Calculated properties

According to SG4, MoPt2-type Pt$_2$V in Immm has a softest optical mode frequency at q = 0 (negative if unstable) of 112.5 cm^-1.